Computed values

As measured, SrMnO3 (Pm-3m) has a Néel temperature of 250 K (perovskite, bulk, approximate). Calculations on SrMnO$_{3}$ in Pm-3m with r2SCAN+U fit to orders, Monte Carlo yield a Néel temperature from energy mapping of 158 K.
Calculations on Fe$_{2}$O(CO$_{3}$)$_{2}$ in P-1 with GGA-PBE yield a mass per unit volume of 2.36 g/cm³, a formation energy ΔE$_{cp}$ relative to the most competing phases of 47 meV per atom and a cohesive energy of 5.58 eV atom⁻¹.
With r²SCAN, we obtain for LiNdBi$_{6}$ in Fm-3m a cell volume per atom of 29.9 Å3/atom.
With r2SCAN+rVV10, we obtain for Li2V5F12 in R-3 a cell volume per atom of 11.2 Å3/atom.
With HSE, we obtain for FeF4 in P21212 a redshift of the HSE06 gap E$_{g}$ upon FM alignment of the moments of 0.11 eV and a HSE06 band gap E$_{g}$ for ferromagnetic ordering of 3.44 eV.
With HSE06, on r2SCAN's cells, we obtain for Cs$_{3}$AuCl$_{2}$ in P4/mmm a pressure coefficient of the HSE06 band gap of 28.7 meV per GPa.
With r²SCAN, we obtain for AcTaO$_{4}$ in I4$_{1}$/a a shear modulus μ of 32 GPa and an elastic modulus of 88 GPa.
With r²SCAN, we obtain for BaAuF5 in Cmme a calculated band-gap energy of 2.44 eV.
With r²SCAN, we obtain for F6HfYb in Fm-3m a mass per unit volume of 4.88 g/cm³, a formation energy ΔE$_{cp}$ relative to the most competing phases of 24 meV per atom and a cohesive energy of 5.76 eV atom⁻¹.
With r²SCAN, we obtain for NbSBr in Imm2 a clamped-ion permittivity ε$_{∞}$ computed with the r2SCAN functional of 8.41.
With r²SCAN, we obtain for BaRu2O6 in Fm-3m a largest local moment of 1.19 μB, a spontaneous magnetization of 0.00 T and a min(E$_{non}$-FM) − E$_{FM}$ of -195.1 meV per magnetic atom.
Calculations on CrTeI in Imma with r2SCAN+rVV10 yield a cell volume per atom of 29.1 Å3/atom.
Calculations on Cu$_{2}$ZnO$_{2}$ in I-42d with r²SCAN yield a mass per unit volume of 6.13 g/cm³ and a cohesive energy of 3.77 eV atom⁻¹.
With GGA-PBE, we obtain for NdTaO$_{4}$ in Cmcm an E$_{form}$ of -3.13 eV atom⁻¹.
Experimentally, Y2Se3 (Fddd) has a density of 5.13 g/cm³. Calculations on Y$_{2}$Se$_{3}$ in Fddd with GGA-PBE yield a mass per unit volume of 4.70 g/cm³, a formation energy ΔE$_{cp}$ relative to the most competing phases of -93 meV per atom and a cohesive energy of 5.17 eV atom⁻¹.
Calculations on NiMnS$_{2}$ in Pnnm with r²SCAN yield a calculated minimum direct band gap of 0.84 eV.